First-principles data

- L1₂-ordered AgPt₃: r²SCAN 400–700 nm absorption cross section per volume of a sphere in water in the small-particle limit 14 μm²/μm³, 700–1350 nm absorption cross section per volume of a sphere in water in the small-particle limit 2.3 μm²/μm³
- La3PdSn3Ge2 (P-62m): r²SCAN 400–700 nm absorption cross section per volume of a sphere in water in the small-particle limit 14 μm²/μm³, 700–1350 nm absorption cross section per volume of a sphere in water in the small-particle limit 5.8 μm²/μm³
- As₁₂CaRh₄ (Im3̄): r²SCAN 400–700 nm absorption cross section per volume of a sphere in water in the small-particle limit 5.9 μm²/μm³, 700–1350 nm absorption cross section per volume of a sphere in water in the small-particle limit 3.3 μm²/μm³
- CaGa₂Si₂Sr (P6₃/mmc): r²SCAN 400–700 nm absorption cross section per volume of a sphere in water in the small-particle limit 11 μm²/μm³, 700–1350 nm absorption cross section per volume of a sphere in water in the small-particle limit 12 μm²/μm³
- Al₃Mn (I4/mmm): r²SCAN 400–700 nm absorption cross section per volume of a sphere in water in the small-particle limit 9.2 μm²/μm³, 700–1350 nm absorption cross section per volume of a sphere in water in the small-particle limit 3.6 μm²/μm³
- YPd2O4 (I41/a): r²SCAN 400–700 nm absorption cross section per volume of a sphere in water in the small-particle limit 5.4 μm²/μm³, 700–1350 nm absorption cross section per volume of a sphere in water in the small-particle limit 15 μm²/μm³
- Cu₅Zn₃ (Cmmm): r²SCAN 400–700 nm absorption cross section per volume of a sphere in water in the small-particle limit 26 μm²/μm³, 700–1350 nm absorption cross section per volume of a sphere in water in the small-particle limit 0.52 μm²/μm³
- Ni₂Si₂Yb (I4/mmm): r²SCAN 400–700 nm absorption cross section per volume of a sphere in water in the small-particle limit 27 μm²/μm³, 700–1350 nm absorption cross section per volume of a sphere in water in the small-particle limit 5.2 μm²/μm³